Q: What does r²SCAN give for cubic tungsten silicide (WSi) in P2_13?
A: The volume-normalized absorption cross section of a small nanosphere in water (400–700 nm) is 11 μm²/μm³ and the volume-normalized absorption cross section of a small nanosphere in water (700–1350 nm) is 7.8 μm²/μm³.

Q: What does r²SCAN give for orthorhombic intermetallic NbSn in Cmcm?
A: The volume-normalized absorption cross section of a small nanosphere in water (400–700 nm) is 12 μm²/μm³ and the volume-normalized absorption cross section of a small nanosphere in water (700–1350 nm) is 4.3 μm²/μm³.

Q: What does r²SCAN give for orthorhombic intermetallic Y3NiGa10 in Pmmm?
A: The volume-normalized absorption cross section of a small nanosphere in water (400–700 nm) is 11 μm²/μm³ and the volume-normalized absorption cross section of a small nanosphere in water (700–1350 nm) is 4.2 μm²/μm³.

Q: What does r2SCAN+rVV10 give for triclinic AgSe4Te2 in P-1?
A: The volume-normalized absorption cross section of a small nanosphere in water (400–700 nm) is 10 μm²/μm³ and the volume-normalized absorption cross section of a small nanosphere in water (700–1350 nm) is 3.7 μm²/μm³.

Task: estimate the r²SCAN result for BaZrIr in P4/nmm.
Answer: volume-normalized absorption cross section of a small nanosphere in water (400–700 nm) 15 μm²/μm³ and volume-normalized absorption cross section of a small nanosphere in water (700–1350 nm) 7.9 μm²/μm³

Task: estimate the r²SCAN result for Pd5Sn in C2/m.
Answer: volume-normalized absorption cross section of a small nanosphere in water (400–700 nm) 19 μm²/μm³ and volume-normalized absorption cross section of a small nanosphere in water (700–1350 nm) 4.2 μm²/μm³

Task: estimate the r²SCAN result for trigonal zirconium niobium aluminum carbide (Zr3NbAl2C2) in P3m1.
Answer: volume-normalized absorption cross section of a small nanosphere in water (400–700 nm) 14 μm²/μm³ and volume-normalized absorption cross section of a small nanosphere in water (700–1350 nm) 6.0 μm²/μm³

Q: What does r2SCAN+rVV10 give for orthorhombic AuITe2 in Pmma?
A: The volume-normalized absorption cross section of a small nanosphere in water (400–700 nm) is 20 μm²/μm³ and the volume-normalized absorption cross section of a small nanosphere in water (700–1350 nm) is 3.7 μm²/μm³.

Task: estimate the r²SCAN result for orthorhombic intermetallic YFeNi4 in Cmmm.
Answer: volume-normalized absorption cross section of a small nanosphere in water (400–700 nm) 15 μm²/μm³ and volume-normalized absorption cross section of a small nanosphere in water (700–1350 nm) 4.1 μm²/μm³

Task: estimate the r²SCAN result for SrCu3Ga2 in Cmcm.
Answer: volume-normalized absorption cross section of a small nanosphere in water (400–700 nm) 21 μm²/μm³ and volume-normalized absorption cross section of a small nanosphere in water (700–1350 nm) 4.9 μm²/μm³

Q: What does r²SCAN give for orthorhombic intermetallic YPd5Sn2 in Immm?
A: The volume-normalized absorption cross section of a small nanosphere in water (400–700 nm) is 17 μm²/μm³ and the volume-normalized absorption cross section of a small nanosphere in water (700–1350 nm) is 6.2 μm²/μm³.

Task: estimate the r²SCAN result for rhombohedral calcium zirconium sulfide (CaZr4S8) in R-3m.
Answer: volume-normalized absorption cross section of a small nanosphere in water (400–700 nm) 7.6 μm²/μm³ and volume-normalized absorption cross section of a small nanosphere in water (700–1350 nm) 13 μm²/μm³